Calculated properties

a single Co adatom on two layers of pseudomorphic Co on Rh(111); PBEsol (remark: the added element's arrangement is assumed); distance to the nearest Co atom (at the easiest hop's saddle) 2.22 Å; height above the clean surface's outermost atom (at the easiest hop's saddle) 1.51 Å; Bader charge (at the easiest hop's saddle) -0.01 e; magnitude of its Hirshfeld spin moment (at the easiest hop's saddle) 2.06 μB
gaseous SnCl3(hfac), name: trichloro(hexafluoroacetylacetonato)tin; binary-encounter-Bethe (BEB) theory on Hartree-Fock orbitals with an ωB97M-V threshold (remark: not checked against measurements); total electron-impact ionization cross section at 12 eV 0.132 Å²; total electron-impact ionization cross section at 15 eV 1.53 Å²; total electron-impact ionization cross section at 20 eV 5.46 Å²; total electron-impact ionization cross section at 30 eV 13.3 Å²; total electron-impact ionization cross section at 50 eV 21.6 Å²; total electron-impact ionization cross section at 70 eV 24.6 Å²
ZrO2(-111) (monoclinic, clean surface), O atom (in C4H9O; bonded to C, and to Zr of the surface; accepting an H bond from O) of reacted tBuOH (split into C4H9O (on Zr) and H (on O)), coverage 0.75 × 10¹⁴ cm⁻²; PBEsol ΔSCF on r2SCAN+rVV10 geometries (remark: its lab check passed, but had no case like this; other products may be lower); core-level O 1s binding energy (from the vacuum level of the adsorbate-free surface, calibrated to one measured line) 535.87 eV; core-level O 1s binding-energy shift (relative to the substrate's own line) 0.53 eV
Co (#194), surface step with line direction [0001] on the (10-10) plane, (6-1-50) vicinal slab, no reconstruction, step height 1 layer, terrace width 13.5 Å, short first interlayer spacing on the terrace, lowest-energy step-edge termination (PBEsol), minimum coordination number 7 at Co; PBEsol (remark: such dipoles came out smaller than the few measured ones); step dipole moment per period (positive if it lowers the work function) 0.190 D
diamond cubic Si, (Sn_Si + Pt_Si) complex, charge +1, spin 1/2, about Cs symmetry, nucleus: Si with 4 Si at 2.35 Å, 3.76 Å from the atom with the most spin, mean of 2 alike; DD-PBE0 on HSE06 geometries (remark: the isotropic part lacks core polarization); isotropic ²⁹Si hyperfine coupling a -15.3 MHz; axial ²⁹Si hyperfine coupling b (A∥ = a + 2b) -3.96 MHz
oxidation of the Si–Si bond in the silicon cluster model Si(OH)3–SiH(SiH3)2 by aqueous peracetic acid, 3 extra explicit H2O, [etchant] = 1 M, multistep oxidation pathway; r2SCAN-D4/SMD//B3LYP-D4 (remark: this method missed its lab check; in ωB97M-V/SMD it lies below a neighboring minimum, so is no barrier from that side); Gibbs energy of the second transition state relative to the separated reactants (H transfer, 25 °C) 34.5 kJ/mol
B4 ZnO, point defect S_O, spin state with total moment 0 μB for defect charge +2 and 1 μB for defect charge +1; DD-r2SCAN (remark: one charge is never the lowest (negative U)); transition level above valence band (+2/+1) 0.52 eV; transition level below conduction band (+2/+1) 2.83 eV
HfO2(001) (monoclinic, clean surface), F atom (in F4Mo; bonded to Mo, and to Hf of the surface) of reacted MoF6 (split into F4Mo (on Hf and O) and 2 × F (on Hf)), coverage 0.95 × 10¹⁴ cm⁻²; PBEsol ΔSCF on r2SCAN+rVV10 geometries (remark: not checked against measurements; the surface is metastable, as it has a lower form; other products may be lower); core-level F 1s binding-energy shift (relative to F bonded to Mo in gaseous MoF6) -1.74 eV
amorphous InZnO_x (In/Zn = 1/3), O atom (neighbours Zn at 1.94 Å (which has 4 O), Zn at 1.98 Å (4 O), In at 2.14 Å (5 O), In at 2.49 Å (6 O); 2.4 Å from the defect) at interstitial H (charge -1; as H on metal; nearest metals Zn at 1.7 Å, In at 1.9 Å, Zn at 2.2 Å, In at 2.5 Å and Zn at 2.9 Å); LAK on r2SCAN geometries (remark: such values missed their lab check; a learned potential made the glass; usually not the lowest form at this charge); quadrupole coupling C_Q of ¹⁷O -1.62 MHz; field-gradient asymmetry η 0.73
Ta at the fcc Cu Σ17(410)[001] symmetric tilt grain boundary, one solute per 0.79 nm² of boundary area; r²SCAN (remark: only its sign was checked against measurements); Rice-Wang change in the work of separation per solute atom (negative if embrittling) (solute left where the cleavage finds it) 1.65 eV; change in the work of separation per area (solute left where the cleavage finds it) 0.33 J/m²
insertion SiCl(CH3)3(g) + SiHCl(g) → CH3Si(CH3)2SiHCl2(g); ωB97X-D3(BJ); Si-Cl distance (reacting bond in the first reactant) 2.08 Å; Si-Cl Mayer bond order (reacting bond in the first reactant) 1.09; Hirshfeld charge on the Si in the first reactant 0.39 e
cubic ZnSe, point defect Pt_Zn; r2SCAN with HSE06 band edges; zero phonon line (hole capture at charge -1) 1.70 eV; relaxation energy (hole capture at charge -1) 0.23 eV; mean phonon energy (hole capture at charge -1) 21 meV; lower bound on the Huang Rhys factor (hole capture at charge -1) 11.0; classical barrier to nonradiative capture (hole capture at charge -1) 2.34 eV; emission width at 300 K (hole capture at charge -1) 0.26 eV
bare bixbyite Y2O3(111), etch step *Y + *OH + HF(g) → *Y-F + H2O(g) (HF turning OH into H2O; once the site has reacted with 1 HF), 1.94 nm² cell; r2SCAN+rVV10; calculated gap of the thin slab with its surface states (before the step) 3.51 eV; calculated gap of the thin slab with its surface states (at the transition state) 3.51 eV; calculated gap of the thin slab with its surface states (after the step, with any gaseous product gone) 3.51 eV
oxidative attack of aqueous H2O2, accompanied by the F⁻ ion, on the Si–Ge bond of the SiGe model cluster SiH(GeH3)(OH)-GeH3, 3 more explicit waters, c(etchant) = 1 mol/L, etchant preassembled, oxidation in multiple steps; r2SCAN-D4/SMD//B3LYP-D4 (remark: this method missed its lab check); Gibbs energy of the reactant complex relative to the separated reactants (25 °C) 4.9 kJ/mol; Gibbs energy of the first transition state relative to the separated reactants (Si-O forms and H transfer, 25 °C) 51.6 kJ/mol; Gibbs energy of the intermediate relative to the separated reactants (adduct, 25 °C) 45.7 kJ/mol; Gibbs energy of the second transition state relative to the separated reactants (Ge-O forms, Si-Ge breaks, O-O breaks and 2 H transfers, 25 °C) 28.6 kJ/mol; Gibbs energy of the product complex relative to the separated reactants (25 °C) -437.2 kJ/mol
β-PbF2 (111) surface, reaction Pb(C2H5)* + F* + C2H6(g) → Pb(C2H5)2* + HF(g) at a top Pb atom (originally bonded to 7 F), surface area of 1.35 nm² per cell; ωB97M-V//r2SCAN+rVV10 (remark: not checked against measurements; a state may be metastable; includes a rearrangement of the surface; may include a rearrangement of the surface); reaction energy of the ligand's uptake 2.43 eV
rutile GeO2 (P42/mnm), Mn on Ge's site, charge 0, spin 3/2, about D2h symmetry, nucleus: O with 3 Ge at 1.87 to 1.91 Å, 3.45 Å from the atom with the most spin, mean of 4 alike; HSE06; isotropic ¹⁷O hyperfine coupling a -1.33 MHz; axial ¹⁷O hyperfine coupling b (A∥ = a + 2b) -0.34 MHz; quadrupole coupling eQVzz/h of ¹⁷O 8.00 MHz; field-gradient asymmetry η 0.07; net spin on the atom (in its Voronoi cell) 0.004 electrons; net p spin on the atom (in its PAW sphere) 0.003 electrons
H3O⁺-assisted hydrolysis of Si(CH3)F2–OSiH3 (a cluster mimicking low-k organosilica) at the Si–O bond in water, plus 3 explicit H2O, etchant conc. 1 M, proceeding associatively; LC-ωPBE-D3(BJ)/SMD//B3LYP-D4 (remark: this method missed its lab check; the change with temperature is unreliable; probably too high, as the hydronium must stay beside the bond); log10 of the Eyring rate per bond in s⁻¹ (80 °C, 1 mol/L of etchant) -3.1; log10 of the Eyring rate per bond in s⁻¹ (160 °C, 1 mol/L of etchant) -2.1
Hf-O hydrolysis step in acidic wet etching of HfO2 (modeled by the Hf(OH)3-OHf(OH)3 cluster) with aqueous H3O⁺, 6 additional explicit water molecules, 1 M etchant, hydrolysis; ωB97M-V/C-PCM//B3LYP-D4 (remark: this method missed its lab check; includes the metal's uptake of water; the metal may hold too few waters; forms with a further bridge, which can be much lower, were left out); Gibbs energy of the reactant complex relative to the separated reactants (25 °C) -209.3 kJ/mol; Gibbs energy of the transition state relative to the separated reactants (Hf-O breaks, 25 °C) -128.6 kJ/mol; Gibbs energy of the product complex relative to the separated reactants (25 °C) -166.6 kJ/mol
diamond (C), point defect Ag_C, charge +2, spin 1/2, about C3v symmetry, nucleus: Ag with 12 C at 1.89 to 2.56 Å, part of the defect, 1.89 Å from the atom with the most spin; PBEsol on HSE06 geometries (remark: transition-metal guests' couplings missed their lab check; the orbital term is left out, and may be large); axial ¹⁰⁷Ag hyperfine coupling b (A∥ = a + 2b) -33.9 MHz
amorphous In-Ga-Zn oxide (In:Ga:Zn = 1:1:2), metal with a share of the trapped electrons at interstitial H (charge -1; with two electrons trapped on metals); r2SCAN ΔSCF (remark: not checked against measurements; a learned potential made the glass; most sites may ionize in a larger cell; some sites aren't minima in HSE06; most sites include a lasting rearrangement of the glass; most sites are probably less stable than at charge +1); scatter (1σ) of the core-level In 3d binding-energy shift (over 29 sites where that is In) 0.31 eV
SiO2(101) (α-cristobalite, 4.9 single silanols/nm²), band of the rock of CH3 bonded to Si (mixed with the antisymmetric Si-C stretch of CH3 bonded to Si; the 3rd highest in wavenumber of 3 such; 2 modes per cell) at the reacting site before the step O-SiMe3* + SiCl4 → O-SiCl3* + SiMe3Cl (earlier: SiMe3(NMe2) binds at O-H and loses NMe2 as HNMe2), in-plane cell area of 1.6 nm²; r2SCAN+rVV10 (remark: not checked against measurements; less sure, as it couples to atoms that were held); infrared intensity (per cell, field normal to the surface) 0.1 km/mol
AlN(0001), with NH2 on three in four of the top Al atoms and NH3 on the rest, surface N atom (bonded to 2 H, and to C of the adsorbate; accepting an H bond from N, donating an H bond to N; 1.8 Å above the adsorbate-free surface's top heavy atom) beside reacted CO2 (turned into CH2NO2 (with NH2 from the slab, on Al)), coverage 1.00 per nm²; r2SCAN+rVV10 (remark: the slab has an unscreened polarization field; other products may be lower); shortest bond length N-H 1.01 Å; longest bond length N-H 1.04 Å; bond length N-C (to the adsorbate) 1.36 Å; hydrogen-bond length from H to its acceptor (accepted from N) 2.09 Å; hydrogen-bond length from H to its acceptor (donated to N) 1.81 Å
polar orthorhombic ZrO2 (space group Pca2_1) with 6.25% of the cations replaced by Al and 6.25% by Ta, Zr28Al2Ta2O64 SQS (one configuration), (001) film strained biaxially by 0%, collective polarization reversal, o-t-o path; LDA (remark: not checked against measurements); switching barrier 30.6 meV per formula unit; energy of the reversed state relative to the start, with the dopants left in place 2.9 meV per formula unit; spontaneous polarization (half the charge switched along c) 51.4 μC/cm²
diffusion of the interstitial H along the Σ5 (310)[001] symmetric tilt grain boundary in L12 Al3Sc; RPBE (remark: not checked against measurements); segregation energy from the same defect in bulk Al3Sc (negative if bound) -0.67 eV
coherent rutile TiO2/GeO2 multilayer with periodic (101) stacking, 3/1 periodicity in cation planes, lattice fixed at its zero-stress parameters, space group P21/c, directions as in ideal rutile, single domain at T = 0 K; PBEsol (remark: the same calculation in r2SCAN+rVV10 missed its lab check; undoped rutile TiO2 comes out much too soft); mean static permittivity 144; static permittivity normal to the layers 61.3; static permittivity along a 192; static permittivity along b 97.1; static permittivity along c 142
first transition state in the aqueous cleavage of the Si-C bond of Si(OH)F2-CH2SiH3 (a cluster model of SiC or SiCO) by water (helped by NH3), 3 further explicit waters, etchant at 1 mol/L, associative path; at this point: Si-O forms and H transfer; B3LYP-D4/C-PCM; Si-C distance (bond to the leaving group) 1.850 Å; magnitude of the imaginary frequency 103 cm-1; Si-O distance (forming bond) 2.190 Å; angle between the forming bond and the bond to the leaving group 86 degrees
ferroelectric Pca2_1 Hf0.5Zr0.5O2(111) film sandwiched between Ru(0001) electrodes under short-circuit conditions, 6 cation planes thick, ordered alloy, hcp Ru strained to fit the film, abrupt single-domain model, polarization counted from cubic fluorite, with Sn in place of all the outermost cations at its top interface, polarized away from the top interface; r2SCAN+rVV10 (remark: the same calculation in HSE06 missed its lab check; the film became distorted at an interface); electron barrier (interface that the polarization points away from) 2.49 eV; electron barrier (interface that the polarization points toward) 2.11 eV; hole barrier (interface that the polarization points away from) 2.04 eV; hole barrier (interface that the polarization points toward) 2.42 eV
Mo:MgZnO2 (Pmc2₁) at [Mo] = 6.6×10²⁰ cm⁻³, i.e. 3.12% of the Zn sites, ordered alloy, periodic array of neutral dopants, at the undoped r2SCAN lattice, site symmetry 1, no spin-orbit coupling; r²SCAN (remark: not checked against measurements; another form is close in energy, and other methods may prefer it); Fermi level above the conduction band edge (undoped host with as many electrons in rigid bands) 0.752 eV; density of states at the Fermi level (undoped host with as many electrons in rigid bands) 1.6e+21 per eV per cm³
regular Hf-O bond near the interface of HfO2 on Si(001), 1.7 Å into the amorphous HfO2 from interface 1, the upper (001) face of Si against HfO2, total charge 0, reaction: among the atoms of Hf-O + HF, a step that breaks Si-O, O-Hf, O-H and Hf-F and forms Si-F, O-H and O-Hf; HISS (remark: one path at one site in one model; not checked against measurements); reaction energy (final less initial state) 1.53 eV
Ir(111), with a quarter layer of O in fcc hollows (2×2), C atom (bonded to H, 2 C and Ir, and to Ir of the surface) of intact adsorbed (1,5-cyclooctadiene)(ethylcyclopentadienyl)iridium, coverage 0.98 per nm²; RPBE ΔSCF on r2SCAN+rVV10 geometries (remark: its lab check passed, but had no case like this); core-level C 1s binding energy (from the Fermi level, calibrated to one measured line) 284.88 eV
CH3C(CH2)NCH2–NiSi(010) adsorption system (nickel/silicon surface termination, Miller indices in the b < a < c setting); rev-vdW-DF2; zero-point energy change on adsorption 0.07 eV; net Bader charge on the adsorbate -1.39 e; work function change on adsorption (one adsorbate per 1.16 nm²) -1.00 eV; highest harmonic wavenumber of the adsorbate 3050 cm-1
a 6-layer stack of MoS2 in AbA CaC AbA BcB CaC AbA stacking, sites lettered from the bottom, anions in capitals; HSE06-D3(BJ) on r2SCAN+rVV10 geometries (remark: not checked against measurements); electrostatic potential step (vacuum above minus below) -154.8 mV; out-of-plane 2D polarization (positive upward) -1.371 pC/m